DFT results

Compound  Space group  System  Theory  Peak thermoelectric power factor per relaxation time at room temperature [×10¹⁰ W/(m K² s)]  Peak thermoelectric power factor per relaxation time at 600 K [×10¹⁰ W/(m K² s)]  Peak thermoelectric power factor per relaxation time at 900 K [×10¹⁰ W/(m K² s)]
SrTi2O5  C2  electrons  HSE06 + SOC  4.7  12  19